Calculated properties

ωB97M-V//r2SCAN+rVV10 run on HfI4 adsorbed on β-Si3N4(0001) carrying 6.0 F atoms and 6.0 NH groups per square nanometre, intact molecule, surface coverage 0.67 nm^-2 (remark: not checked against measurements) finished: Ead (negative values indicate attraction to the surface) = -0.68 eV
r2SCAN-D4//ωB97X-D3(BJ) run on the gas-phase dissociative ionization e⁻ + GaCl2(OtBu) → GaCl2 + OtBu⁺ (rearranged) + 2 e⁻ (remark: not checked against measurements) finished: thermodynamic energy threshold E_thr at 0 K = 9.46 eV